H<sub>2</sub>SO<sub>4</sub>-aided aqueous reaction of water with the SiO<sub>2</sub> model cluster Si(OSiH<sub>3</sub>)<sub>3</sub>-OH that breaks the Si–O bond, 3 further explicit waters, etchant at 1 mol/L, its parts already together, associative path by ωB97M-V/SMD//B3LYP-D4 (remark: this method missed its lab check) → Gibbs free energy of the reactant complex relative to the separated reactants at 25 °C 22.3 kJ/mol, Gibbs free energy difference ΔG at 25 °C of transition state 1 (Si-O formation accompanied by H transfer) with respect to the sum of the isolated reactants 71.6 kJ/mol, free energy of the adduct intermediate relative to the isolated reactants at 25 °C 67.0 kJ/mol, ΔG<sub>TS2</sub> (Si-O breaking + H transfer, T = 25 °C, relative to the free reactants) 72.7 kJ/mol, Gibbs energy ΔG of the post-reactive complex relative to the reactants at infinite separation (25 °C) 22.3 kJ/mol
monoclinic HfO2 (P21/c), La on Hf's site next to Sn on Hf's site, charge 0, spin 1/2, about C1 symmetry, nucleus: Sn with 6 O at 2.00 to 2.13 Å, part of the defect, 2.79 Å from the atom with the most spin by HSE06 hybrid DFT → net spin within the atom's Voronoi cell -0.005 electrons, s-orbital spin population in the atom's PAW sphere -0.002 electrons, N<sub>p</sub>↑ − N<sub>p</sub>↓ in the atom's PAW sphere -0.004 electrons, d-orbital spin population in the atom's PAW sphere -0.001 electrons
MoO<sub>2</sub>Br<sub>2</sub> on the Si-terminated tetragonal MoSi<sub>2</sub>(112) surface at an initial I coverage of 5.6 atoms/nm², 1.24 nm² cell by rev-vdW-DF2 (remark: the surface itself rearranges; the layer rearranges into a higher form than its reference, and a lower one may exist; the search may have missed a lower arrangement of the layer) → q<sub>Bader</sub>(ads) -2.42 e, adsorption-induced work function shift Δφ -0.09 eV, wavenumber of the stiffest harmonic adsorbate mode 621 1/cm
Ge(100)-(2×1), with one H on each dimer atom, etch step (*Ge)2(*GeH)GeH + Br(g) → (*Ge)2(*GeH)Ge• + HBr(g) (Br• taking H), 1.28 nm² cell by RPBE//r2SCAN+rVV10 (remark: not checked against measurements; the path is probably at a poor site; without the halogen atom's spin-orbit coupling) → reaction energy from separated reactants to separated products -0.92 eV, reaction energy before product desorption (relative to isolated reactants) -0.86 eV
intermediate of the gas-phase ligand exchange Ta((CH3)3CN)(N(CH3)2)3 + BCl3 → Ta((CH3)3CN)(N(CH3)2)2Cl + BCl2N(CH3)2, singlet, with both the old and the new bonds by PW6B95-D3(BJ)//ωB97X-D3(BJ) (remark: not checked against measurements) → ΔH_298 with respect to the isolated reactants -177.4 kJ/mol
a-InGaO (In:Ga = 1:2), Ga atom (neighbours O at 1.88, 1.91, 1.92 and 1.93 Å; H at 1.72 Å; nearest metal Ga at 2.83 Å; 1.72 Å from the defect) at interstitial H (charge -1; as H on metal; nearest metals Ga at 1.7 Å, In at 2.1 Å, Ga at 2.5 Å, Ga at 3.1 Å and Ga at 3.4 Å) by HSE06 ΔSCF on r2SCAN geometries (remark: not checked against measurements; a learned potential made the glass; usually not the lowest form at this charge; without the cell's charged background, about 0.2 eV higher per unit of positive charge) → ΔE<sub>B</sub>(Ga 2p) with respect to the pristine-film Ga average -0.22 eV
outward P diffusion at stepped Ir(211), 1.4 P atoms/nm², from its most stable site up to 2.15 Å deep to that on the surface by rev-vdW-DF2 (remark: not checked against measurements; a host atom moved far off its site; metastable, as a structure with a displaced host atom lies lower; the saddle leads to a state with a displaced host atom) → ZPE-uncorrected overall barrier 0.11 eV, zero-point energy correction to the barrier -0.02 eV, pre-exponential factor k<sub>0</sub> of the rate coefficient at 300 °C 6.9e+12 s⁻¹
loss of H⁺ from the neutral complex [Mn(C<sub>2</sub>O<sub>4</sub>)(H<sub>2</sub>O)<sub>4</sub>] to give [Mn(C<sub>2</sub>O<sub>4</sub>)(OH)(H<sub>2</sub>O)<sub>3</sub>]⁻ in water, ligand, in any protonation state: oxalate by r2SCAN-D4/SMD//B3LYP-D4 with no outer waters and a literature proton hydration energy (remark: the same calculation in ωB97M-V/SMD missed its lab check; the method's mean absolute error on like measurements is 4.0 log units) → pKa value at 25 °C 12.5
4H-SiC (No. 186), Ge<sub>Si</sub>–V<sub>C</sub> center, on the hexagonal site of Si and the quasi-cubic site of C, net spin 1 μB at charge -1 and 0 μB at charge -2 by HISS (remark: such values missed their lab check) → vertical excitation energy from the defect level to the CBM, initial charge state -2 1.27 eV, vertical emission energy for radiative hole capture at charge state -2 2.41 eV
Al<sub>4</sub>Sb<sub>3</sub>As (No. 215), C<sub>Al</sub> defect, an ordered alloy, in the growth that favours it most, with chemical potentials relative to the elements of 0 eV for C and -0.48 eV for Al by r2SCAN+rVV10 with HSE06 band edges (remark: not checked against measurements) → energy of formation for net charge +1 with the electron chemical potential at the VBM 3.66 eV, energy of formation for net charge 0 with the electron chemical potential at the VBM 4.42 eV, energy of formation for net charge -1 with the electron chemical potential at the VBM 5.51 eV, ΔH<sub>f</sub> (E<sub>F</sub> = E<sub>VBM</sub> + E<sub>g</sub>/2) 4.38 eV
pseudomorphic Si0.5Ge0.5 on Si(001), Ge atom (bonded to 2 Si at 2.38 to 2.40 Å and 2 Ge at 2.42 to 2.45 Å; 3.8 Å from the defect's centre; 2.1 Å into the Si0.5Ge0.5 from the interface) at a Ge vacancy (charge -1; spin moment 1 μB; 4.9 Å into the Si0.5Ge0.5 from the interface) in a stack by r2SCAN ΔSCF on HSE06 geometries (remark: atoms' shifts narrowly missed their lab check; one small model of the interface; the mean of any spin-split line) → Ge 2p core-level shift (CLS) from the mean binding energy inside the Si<sub>0.5</sub>Ge<sub>0.5</sub> in the absence of the defect -0.29 eV
substitutional Pd on the W site in amorphous W<sub>4</sub>N, mean over sites by PBEsol on r2SCAN geometries (remark: not checked against measurements; a learned potential made the glass) → substitution energy with bulk Pd and bulk W as reference states 0.18 eV